Formula  Case  Method  Remark  Mean initial-state O 1s binding-energy shift (relative to the same atoms without the defect) [eV]
a-InGaZnO₄ cooled at a rate of 270 × 10¹² K/s  21 non-hydroxyl O atoms (those within 4 Å of the defect) at an O vacancy holding two H (charge +2; as one H on metal and a hydroxyl; the missing O was bonded to 3 Zn; nearest metals Zn at 1.8 Å, Zn at 2.2 Å, Zn at 2.5 Å, Zn at 3.2 Å and In at 3.7 Å)  r2SCAN  not checked against measurements; a learned potential made the glass; without the cell's charged background, about 0.2 eV higher per unit of positive charge  0.12